| formula | space group | system | functional | remark | isotropic HFCC of magnesium-25 [MHz] | ²⁵Mg axial hyperfine parameter b (A∥ = a + 2b) [MHz] |
|---|---|---|---|---|---|---|
| monoclinic HfO2 | P21/c | Mg on Hf's site next to interstitial Cu, charge 0, spin 1/2, about C1 symmetry, nucleus: Mg with 6 O at 2.01 to 2.33 Å and 1 Cu at 2.46 Å, part of the defect, 2.46 Å from the atom with the most spin | DD-PBE0 on HSE06 geometries | the isotropic part lacks core polarization | 0.88 | -0.18 |
| rock-salt magnesium monoxide | - | N on the O site complexed with N on the O site, charge +2, spin 1, about D2h symmetry, nucleus: Mg with 5 O at 2.03 to 2.11 Å and 1 N at 2.34 Å, 2.34 Å from the atom with the most spin, mean of 4 alike | DD-PBE0 on HSE06 geometries | the isotropic part lacks core polarization | -2.50 | -0.54 |